{"compound": "hydroxyl-covered monoclinic ZrO₂(1̄11) with a bridging OH density of 4.5 × 10¹⁴ cm⁻²", "system": "surface Zr atom (bonded to 8 O; 1.9 Å below the adsorbate-free surface's top heavy atom) beside reacted B2H6 (rearranged), adsorbed at a surface density of 0.75 × 10¹⁴ per cm²", "method": "r²SCAN ΔSCF on r²SCAN+rVV10 geometries", "remark": "its lab check passed, but had no case like this; its calibration, in a metal, may not carry over; other products may be lower; less sure for a transition metal in a compound", "Zr 3d5/2 core ionization energy (relative to the vacuum level of the surface with no adsorbate, calibrated using one experimental peak) [eV]": 186.33}